Simulation summary

MgAu2F8 [C2/m] was studied in r2SCAN+rVV10, where its ρ equals 6.42 g/cm^3.
Within r2SCAN, MnPt4CuGa2 [P4/mmm] (remark: elastically unstable) is found to have a ρ of 15 g/cm^3.
La8In2Sn [Immm] was studied in r2SCAN, where its ρ equals 6.50 g/cm^3.
YbPt2Si2 [I4/mmm] was studied in r2SCAN (remark: elastically unstable), where its ρ equals 12 g/cm^3.
Within r2SCAN, Ba2Rh4InSb3 [P-4m2] is found to have a ρ of 8.37 g/cm^3.
Within r2SCAN, UCu4Au [F-43m] is found to have a ρ of 12.6 g/cm^3.
Within r2SCAN, PdPt2Ag4 [R-3m] is found to have a ρ of 13.3 g/cm^3.
EuPt2As2 [P4/nmm] was studied in r2SCAN, where its ρ equals 11.8 g/cm^3.
Sr4V2O4(Se2O5)(SeO3)4 [Fdd2] was studied in r2SCAN, where its ρ equals 4.22 g/cm^3.
ordered BaMg2Ga1.5Al0.5 [P-4m2] was studied in r2SCAN, where its ρ equals 3.83 g/cm^3.
Within r2SCAN, La2Ir3ZnAs4 [P-4m2] is found to have a ρ of 10.6 g/cm^3.
Within r2SCAN, Ag7InF12 [R-3] is found to have a ρ of 6.04 g/cm^3.
Measurements on ZrSe2 (P-3m1) find a density of 5.47 g/cm³. ZrSe2 [I4/m] was studied in r2SCAN+rVV10 (remark: elastically unstable), where its ρ equals 4.57 g/cm^3.
Within r2SCAN+rVV10, C4H8Cl3GaO [P21/m] is found to have a ρ of 1.96 g/cm^3.
Within r2SCAN+U, CuCoO3 [R-3] is found to have a ρ of 6.31 g/cm^3.
Within r2SCAN, Pt6GaSi [I-42m] is found to have a ρ of 17.7 g/cm^3.
Within r2SCAN, MgB [Fmmm] (remark: elastically unstable) is found to have a ρ of 2.30 g/cm^3.
Sr2LaPtO6 [P21/c] was studied in r2SCAN, where its ρ equals 6.79 g/cm^3.
Within r2SCAN, ordered Mg2.5Zn0.5In4 [I-4] is found to have a ρ of 5.47 g/cm^3.
Within r2SCAN, AgSnVO5 [C2/c] is found to have a ρ of 5.50 g/cm^3.
hexagonal BaTiS3 [P63/mmc] was studied in r2SCAN (remark: elastically unstable), where its ρ equals 4.02 g/cm^3.
Ba2AgIn4Sn3 [P-4m2] was studied in r2SCAN, where its ρ equals 6.55 g/cm^3.
Within r2SCAN, BiGa2AlO6 [C2/c] is found to have a ρ of 5.79 g/cm^3.
ScCuGe2 [Cmcm] was studied in r2SCAN, where its ρ equals 6.20 g/cm^3.